DFT results

With optB88-vdW//rev-vdW-DF2, we obtain for Ru(10-11): CH3C(C)CCCH3* → 2 CH3CC* (remark: the same calculation in rev-vdW-DF2 missed its lab check) a forward activation barrier from the adsorbed reactant of 0.87 eV.

Calculations on HfO2 (Pca2₁) doped with Ti at 6.25% of the cation sublattice (0% biaxial strain relative to the polar phase's (111) plane, lowest-energy orientation for this phase, one Hf30Ti2O64 SQS cell) with r²SCAN+rVV10 yield a cell volume divided by the number of cation sites of 32.80 Å³ and a mean of the two in-plane normal stresses (positive in tension) of -0.2 GPa.

With rev-vdW-DF2, we obtain for BHOCH(CH2N(CH3)2)(CH3)(ad) on the copper (111) crystal face a shortest B–Cu bond length between adsorbate and surface of 2.08 angstrom, a shortest H–Cu bond length between adsorbate and surface of 1.71 angstrom, a boron–hydrogen bond length in the adsorbate of 1.30 angstrom, a boron–oxygen bond length in the adsorbate of 1.36 angstrom, an oxygen–carbon bond length in the adsorbate of 1.44 angstrom and a longest carbon-carbon bond length in the adsorbate of 1.54 angstrom.

With transition-state theory on HSE06-D3(BJ)//r²SCAN+rVV10, we obtain for the reaction [C6H5S]* + MoO2Cl2 → Cl* + [C6H5S]MoO2Cl at a full inhibitor layer of benzenethiol (bound by PhSH + OH* → C6H5S* + H2O; 2.7 per nm²) on amorphous Al2O3 film surface with an areal OH density of 7.2/nm² (cell footprint 1.11 nm², gas pressure set to 10 Pa) (remark: not checked against measurements; from a constrained structure, not a true saddle; one patch of a glass that a learned potential made; the slab has a lower form; with estimated vibrations) a log10 of the net turnover frequency in s⁻¹ at 250 °C, neglecting competing reactions of 4.2, a log10 of the net turnover frequency in s⁻¹ at 400 °C, neglecting competing reactions of 4.2 and a log10 of the net turnover frequency in s⁻¹ at 550 °C, neglecting competing reactions of 4.1.

Calculations on a Ga atom (bonded to 5 O; 3.90 Å from the defect) at an O vacancy holding one H (charge -1; as H on metal; the missing O was bonded to 3 Ga; nearest metals Ga at 1.7 Å, Ga at 1.9 Å, Ga at 2.3 Å, Ga at 3.4 Å and Ga at 3.6 Å) in amorphous Ga2O3 with HSE06 on r²SCAN geometries (remark: such values missed their lab check; a learned potential made the glass; metals trap two of the electrons, and in HSE06 such forms are almost never as stable as charge +1) yield a NQCC C_Q for Ga-71 of -25.1 MHz.

Calculations on a Zr atom (bonded to 4 Cl, and to O and Ir of the surface) of intact adsorbed ZrCl4 on Ir(111)-(2×2) with 0.25 ML of O in fcc sites (adsorbed at an areal density of 0.98/nm²) with r²SCAN+rVV10 yield a shortest Zr–Cl bond length of 2.33 angstrom, a longest Zr-Cl bond distance of 2.57 angstrom, a distance from adsorbate Zr to the bonded surface O atom of 2.16 angstrom, a distance from adsorbate Zr to the bonded surface Ir atom of 2.80 angstrom and a height h above the top non-H atom of the adsorbate-free slab of 1.6 angstrom.

Calculations on a SrRuO3/t-PbTiO3 (P4mm)/SrRuO3 (001) junction with SrO-terminated electrodes at zero bias (short circuit) (17 cation planes thick, ending in TiO2, cubic perovskite SrRuO3 strained to fit the film, abrupt single-domain model, with Hf in place of all the outermost cations at its top interface, at the bottom electrode) with spin-polarized r²SCAN+rVV10 on geometries relaxed without spin (remark: the same calculation in r2SCAN+rVV10 missed its lab check; sensitive to spin; a band edge is near the Fermi level in r2SCAN+rVV10, so carriers may spill into the film; carriers spilled into the film in r2SCAN+rVV10, so barriers and fields reflect a pinned band edge, not the interface; includes any change in the interface's bonding) yield a change in electron barrier height on polarisation reversal (pointing away from the electrode minus towards it) of 1.78 eV.

With HSE06, we obtain for Cr incorporated on the In sublattice in bixbyite indium oxide (charge-state-specific ground-state geometry) (remark: the supercell may bias an open shell's anisotropy; not checked against measurements) a slope of the defect formation energy versus biaxial strain in the (001) plane (tensile positive) for charge state 0 of 92 meV/%, a strain derivative of the defect formation energy for uniaxial stress along [110] (tensile strain positive), charge state 0, minimum over defect orientations of 26 meV/% and a dE_f/dε for uniaxial stress ∥ [110] (ε > 0 in tension, q = 0, max. over orientations) of 36 meV/%.

Calculations on an intermediate in the gas-phase exchange of ligands between Ga(CH3)3 and TiCl4 to give Ga(CH3)2Cl and Ti(CH3)Cl3 (total spin 0, having both the existing and the new bonds) with ωB97M-V//ωB97X-D3(BJ) (remark: not checked against measurements) yield a H_rel (298 K, separated reactants as zero) of 7.3 kJ mol⁻¹.

Calculations on an isolated Be⁰–Si⁰ atom pair (lowest electronic state found, relative to the separated-atom limit) with scalar-relativistic Hartree-Fock (remark: not checked against measurements) yield an interaction energy at a separation of 2 Å of -0.699 eV.

With PBEsol on HSE06 geometries, we obtain for a complex of N incorporated on the O sublattice and Ga incorporated on the Si sublattice in alpha-quartz silica (P3_221, No. 154) (charge -1, spin 1/2, about C1 symmetry, nucleus: O with 2 Si at 1.60 to 1.62 Å, 2.68 Å from the atom with the most spin) a ¹⁷O A_iso of -4.67 MHz, a ¹⁷O anisotropic HFCC A_aniso (A∥ = A_iso + 2A_aniso) of -1.70 MHz, an eQV_zz/h at the ¹⁷O nucleus of -4.98 MHz and a spin-up minus spin-down electron count in the atom's Voronoi cell of 0.009 electrons.

With scalar-relativistic Hartree-Fock, we obtain for an isolated Ne⁰–Tc⁰ atom pair (lowest electronic state found, relative to the separated-atom limit) (remark: not checked against measurements) an interaction energy at a separation of 0.5 Å of 870.4 eV, an interaction energy at a separation of 0.6 Å of 474.8 eV, an interaction energy at a separation of 0.7 Å of 270.4 eV, an interaction energy at a separation of 0.8 Å of 164.7 eV, an interaction energy at a separation of 0.9 Å of 106.9 eV and an interaction energy at a separation of 1 Å of 72.07 eV.